First-principles data

Formula & System & Theory & Remark & out-of-plane IR intensity per cell [km/mol] \\
\hline
low-cristobalite SiO$_{2}$(101) (single-silanol coverage: 4.9 nm⁻²) & band of the bend of OH bonded to Si (mixed with the bend of OH bonded to Ge; the higher in wavenumber of 2 such; one mode per cell) at the reacting site before the step Ge-O-H* + HfCl4 → Ge-O-HfCl3* + HCl (earlier: GeCl4 binds at O-H and loses Cl as HCl, then H2O replaces the grafted group's Cl with OH, releasing HCl (three times)), 1.6 nm² cell & rev-vdW-DF2 & not checked against measurements & 15 \\
clean Si(001)-2×1 & band of the antisymmetric stretch of H bonded to Ge and Si (one mode per cell) at the reacting site after the step Ge2H6(g) → Ge2H5* + H* (at the two atoms of one dimer (bare Si and bare Ge)), 2.4 nm² cell & PBEsol & not checked against measurements; the product may have lower forms & 99 \\